crystal	system	theory	remark	result
As vacancy near the interface of Al2O3 on As-terminated In0.5Ga0.5As(001)	1.1 Å into the In0.5Ga0.5As from interface 1, the upper As-terminated (001) face of In0.5Ga0.5As against Al2O3, at a site bonded to 1 Al + 1 Ga + 1 In	hybrid DFT (HSE06)	one site in one model	total spin magnetic moment (q = -1) 0.00 μ_B; minimum Ga-In distance across the vacancy (q = -1) 3.02 Å
O interstitial near SiO2 on both polar faces of Al0.25Ga0.75N	0.5 Å into the amorphous SiO2 from interface 2, the N face, (000-1), of Al0.25Ga0.75N against SiO2, bonded to 1 Ga + 1 Si at charge +2, bonded to 1 Ga + 1 Si at charge -2	hybrid DFT (HSE06)	one site in one model; the defect moves or rebonds away from this site	total spin magnetic moment (q = +2) 2 μ_B; nearest-neighbor distance of the O atom, to Si, charge state +2 1.586 Å; IAO charge of the O atom, charge state +2 -0.85 e; largest atomic Hirshfeld spin population, on O, charge state +2 0.91 μ_B
C on Si's site near the interface of SiO2 on the polar faces of 4H-SiC	2.3 Å into the amorphous SiO2 from interface 2, the C face, (000-1), of 4H-SiC against SiO2, at a site bonded to 4 O	hybrid DFT (HSE06)	one site in one model	total spin magnetic moment (q = +1) 1 μ_B; nearest-neighbor distance of the C atom, to O, charge state +1 1.268 Å; IAO charge of the C atom, charge state +1 0.83 e; largest atomic Hirshfeld spin population, on O, charge state +1 0.87 μ_B